Calculated properties

Task: estimate the DFT-LDA result for Mn$_2$P$_2$O$_7$ [P2$_1$/c] (remark: not the ground state).
Answer: minimum nearest-neighbour distance for Mn 2.070 Å